Computed values

compound  space group  case  method  remark  result
H⁺ release from [Fe(C₃H₃O₄)(H₂O)₅]²⁺ yielding [Fe(C₃H₂O₄)(H₂O)₄]⁺ + H₂O in water  -  ligand, in any protonation state: malonate  ωB97M-V/SMD//B3LYP-D4 with 12 explicit outer waters  this method missed its lab check; the method's mean absolute error on like measurements is 1.6 log units  pKa at 25 °C -2.9; standard Gibbs energy of reaction at 25 °C -16.8 kJ/mol
Si₃N₄-covered Si(001)  -  N atom (bonded to 3 Si at 1.74 to 1.76 Å; 5.9 Å from the defect's centre; 0.8 Å into the amorphous Si3N4 from the interface) at a Si vacancy with added 2 H (charge 0; 4.3 Å into the Si from the interface) in a stack  DFT-HSE06  one small model of the interface  intrinsic-atomic-orbital (IAO) charge of N (ground state) -1.11 e
TiN  Fm-3m  B trapped at a vacancy of Ti, B next to 3 N, including the vacancy's formation, B taken from α-rhombohedral B, removed Ti referred to the pure element  DFT-r2SCAN  not checked against measurements  solution energy (without zero-point energy) 4.47 eV
baddeleyite-type hafnium(IV) oxide  -  Hf-site Ru (RuHf), charge -1, spin 1/2, about C1 symmetry, nucleus: O with 3 Hf at 2.08 to 2.13 Å, 2.66 Å from the atom with the most spin  r2SCAN on HSE06 geometries  in a test radical the isotropic part was over 25% off the all-electron value  isotropic ¹⁷O hyperfine coupling a -28.7 MHz; axial ¹⁷O hyperfine coupling b (A∥ = a + 2b) -7.57 MHz
scandium trialuminide  Pm3̄m  L12 structure, in shear on (111) along [1-10], other stresses relaxed  DFT-r2SCAN  -  volume change (at 19.9% shear strain) 2.6 %; volume change (at 21% shear strain) 2.8 %; volume change (at 22.8% shear strain) 3.1 %; volume change (at 24.5% shear strain) 3.3 %
the gas-phase ion-pair formation e⁻ + SnMe3(iPr) → SnMe2(iPr)⁺ + CH3⁻ + e⁻  -  -  ωB97M-V//ωB97X-D3(BJ)  not checked against measurements  thermochemical threshold energy at 0 K 9.13 eV
OH on the Al-terminated (110) surface of Al₃Ta  -  -  optB88-vdW//rev-vdW-DF2  the same calculation in rev-vdW-DF2 missed its lab check  formation energy (against H2O(g) and H2(g)) -1.55 eV
the aqueous equilibrium [SiO2(OH)2]²⁻ + C4H6O6 ⇌ [Si(C4H3O6)(OH)3]²⁻ + H2O  -  ligand, in any protonation state: L-tartrate  PBE0-D3(BJ)/SMD//B3LYP-D4 with no outer waters  not checked against measurements, and ωB97M-V/SMD's mean absolute error on binding constants is 8.1 log units  log10 of the equilibrium constant at 25 °C 30.4
elemental magnesium  I4/mmm  -  RPBE  not checked against measurements; the lattice has imaginary phonons at 295 K in one or more functionals  product ρλ of resistivity and mean free path (constant mean free path, along a) 8.40 ×10⁻¹⁶ Ω m²; product ρλ of resistivity and mean free path (constant mean free path, along c) 9.05 ×10⁻¹⁶ Ω m²; product ρλ of resistivity and mean free path (constant mean free path, averaged over directions) 8.60 ×10⁻¹⁶ Ω m²
polar orthorhombic (Pca21) HfO2 with N on 3.12% of the anion sites and compensating vacancies on 1.56% of the O sites  -  (111) film at +2% biaxial strain, Hf32O61N2 cell  r2SCAN+rVV10  -  mean Bader charge of Hf 2.72 e; mean Bader charge of O -1.37 e; mean Bader charge of N -1.74 e
pristine am-InGaZnO₄ surface  -  surface O atom (bonded to Ga, Zn and In, and to Zn of the adsorbate; 1.9 Å below the adsorbate-free surface's top heavy atom) beside intact adsorbed ZnCl2, coverage 0.86 per nm²  HSE06 ΔSCF on r2SCAN+rVV10 geometries  its lab check passed, but had no case like this; one small patch, and a learned potential made the glass  core-level O 1s binding energy (from the vacuum level of the adsorbate-free surface, calibrated to one measured line) 536.59 eV; core-level O 1s binding-energy shift (relative to the substrate's own line) 0.54 eV
one Ni atom on free-standing pristine monolayer 1H-WSe2, at 6% biaxial tension  -  -  rev-vdW-DF2 on r2SCAN+rVV10 geometries  not checked against measurements  barrier to pass through the sheet from where it lands 0.77 eV